Ge dangling bond backed by Si_2Ge, with added Cl, in the interface region of SiO$_2$ on a strain-relaxed Si$_{0.5}$Ge$_{0.5}$(001) substrate, 0.5 Å into the Si0.5Ge0.5 from interface 2 by hybrid DFT (HSE06) (remark: one site in one model; shallow levels aren't counted; a lower structure may be missing) → stable charge across the gap of Si0.5Ge0.5 0.00 e